## TaW3B4 (space group No. 25)
LAK results
remark: doubtful: it includes the strain energy of another functional's geometry
formation energy from the elements: -0.43 eV per atom

## W3Ru (space group No. 71)
PET-MAD-S 1.6 (machine-learned potential) results
formation energy from the elements: 0.10 eV per atom

## Sr3Ca5N4F4 (space group No. 8)
hybrid DFT (HSE06) results
formation energy from the elements: -1.98 eV per atom

## Hf2TiN (space group Immm)
DFT-LDA results
remark: doubtful: it includes the strain energy of another functional's geometry
formation energy from the elements: -1.24 eV per atom

## Ga2In2AlN5 (space group No. 166)
WC results
remark: doubtful: it includes the strain energy of another functional's geometry
formation energy from the elements: -0.37 eV per atom

## Ti3Mo3N4 (space group No. 99)
hybrid DFT (HSE06) results
formation energy from the elements: -1.06 eV per atom

## HfSn3S3Se5 (space group No. 156)
r2SCAN+D3(BJ) results
formation energy from the elements: -0.79 eV per atom

## SrCaCd (space group P4/nmm)
r2SCAN+D3(BJ) results
formation energy from the elements: -0.22 eV per atom